DFT results

Mg2RhNiSb2 (C2/c, No. 15), Bi_Sb, substituted fraction x = 1/8
functional: HISS
density of states within about 0.4 eV of the Fermi level: 0.325 states/eV per atom

K2OsBr6 (C2/m), (110) surface, 17.6 Å film
functional: DFT (PBEsol)
work function: 5.20 eV

Ca2Sn2Se3S (I4/mmm, No. 139)
functional: PET-MAD-S 1.6+D3(BJ) (machine-learned potential)
shear modulus (Hill average): 30.01 GPa
Young's modulus (Hill average): 76.43 GPa
highest zone-centre vibration of the computed cell: 197.6 cm⁻¹
energy of mixing from CaSnS2 and CaSnSe2 in the P4/mmm structure: 4.263 meV/atom
Poisson's ratio (Hill average): 0.274
longitudinal speed of sound in a polycrystal: 4.507 km/s

InGa5PAs5 (P2), Se substituting for As (site 3 of 3), 1 in 10
functional: HSE06 hybrid DFT
remark: doubtful
substitution energy: 0.67 eV

Hf2IrAl8 (P4/mmm, No. 123)
functional: DFT (PBEsol)
volume: 16.7 Å³/atom

(100)-oriented LaIr2B2C surface (I4/mmm, No. 139), 9.6 Å thick
functional: vdW-DF-cx
density of states within about 0.2 eV of the Fermi level: 0.409 states/eV per atom

(001)-oriented CaLaSe2 surface (I4_1/amd, No. 141), 8.9 Å thick
functional: DFT (PBEsol)
remark: doubtful
work function: 2.47 eV

BeTe (F-43m)
functional: r2SCAN meta-GGA
volume: 22.7 Å³/atom

Ge2VF8 (C2/m, No. 12)
functional: N12
largest spin moment on one atom: 0.956 μB

In2Al4N5As (P3m1), Pb substituting for In (site 2 of 2), 1 in 8
functional: PBEsol+D3(BJ)+U
theoretical gap between filled and empty levels: 0.000 eV

FeSb2O6, (100)-oriented film, t ≈ 9 Å, outermost O atoms replaced with S
functional: DFT-LDA
ionization energy: 5.67 eV

HgHI (P1, No. 1)
functional: PBEsol+D3
mean electron mass: 0.36 m_e

D019 WIr3, Cd_W, substituted fraction x = 1/6
functional: r2SCAN meta-GGA
substitution energy: 1.54 eV

(101)-oriented Sc2As surface (P4/nmm, No. 129), 13.9 Å thick
functional: r²SCAN+SOC
density of states within about 0.2 eV of the Fermi level: 1.033 states/eV per atom

ZnCrAlS4 (Imma, No. 74), Pb_Al, substituted fraction x = 1/4
functional: MS-PBEl
remark: doubtful: the moment doesn't fit the electron count, so bands are partly filled on this k-mesh
net spin moment of the cell: 11.11 μB
largest spin moment on one atom: 2.900 μB

germanium(II) iodide (GeI2) (P6_3mc, No. 186), two-dimensional crystal, 2-layer
functional: r²SCAN+rVV10
ionization energy: 5.97 eV

Sc5O2 (C2/c, No. 15)
functional: MS0
density of states within about 0.4 eV of the Fermi level: 0.952 states/eV per atom

LaGaOSe2 (Pca2_1, No. 29), neutral V_O, 40-atom supercell, referenced to the pure elements
functional: DFT (PBEsol)
defect formation energy: 5.30 eV

quadruple perovskite LuFe4Cu3O12
functional: DFT (PBEsol)
remark: doubtful
spin polarisation near the Fermi level: -32.23 %

ordered MoTe1.5S0.5 (Cm, No. 8)
functional: rev-vdW-DF2
hole mass (harmonic mean over directions): 1.825 m_e
energy of mixing from MoS2 and MoTe2 in the R3m structure: 19.36 meV/atom

(11-20)-oriented SrVZnF6 surface (P312, No. 149), 5.4 Å thick
functional: r²SCAN+rVV10
largest spin moment on one atom: 2.317 μB

(100)-oriented InGaSSe surface (Pmn2_1, No. 31), 11.7 Å thick
functional: DFT (PBEsol)
surface energy: 0.53 J/m2

(100)-oriented CeOsSi3 surface (I4mm, No. 107), 12.5 Å thick
functional: mBEEF
theoretical band gap: 0.00 eV

Ca2LaAg2Ge2 (R-3m, No. 166)
functional: PET-OMat-S (machine-learned potential)
remark: without LO-TO splitting
top optical phonon: 199 cm-1